- Pt4 Ru1(110) surface (I4/mmm), d<sub>slab</sub> = 5.9 Å: DFT (PBEsol) calculated band gap 0.00 eV